Calculations on Al at the Mg position in MgHg<sub>3</sub>Se<sub>4</sub> (space group P-43m, cubic) with r²SCAN+rVV10 with HSE06 band edges (remark: Its formation energy is below zero at every Fermi level, so either the crystal takes up this defect in bulk, or a competing phase that would limit it isn't listed) yield a trap level E<sub>t</sub> − E<sub>v</sub> (1+/0) of 0.76 eV and a trap depth E<sub>c</sub> − E<sub>t</sub> (1+/0) of 0.00 eV.
With r²SCAN+rVV10 with HSE06 band edges, we obtain for vanadium at the Cd position in HgCdTeSe (space group R3m, rhombohedral) (remark: further charges may be stable) a trap level E<sub>t</sub> − E<sub>v</sub> (1+/0) of 0.36 eV and a trap depth E<sub>c</sub> − E<sub>t</sub> (1+/0) of 0.04 eV.